First-principles data

Calculations on WNiGa [No. 189] with HSE06 yield a calculated band gap of 0.00 eV.

With HSE06, we obtain for Rh2PtNiAl4 [No. 166] (sheared by +3% between the [1-100] and [0001] axes) a calculated band gap of 0.00 eV.

With r2SCAN, we obtain for TiPtSi [F-43m] a calculated band gap of 1.10 eV.

With RS-DDH, we obtain for Sr2CaPbTe4 [No. 10] a calculated band gap of 2.91 eV.